Computed values

## TaNb₂WCo₈ in P3m1, trigonal
DFT (r2SCAN) results
compression modulus: 273 GPa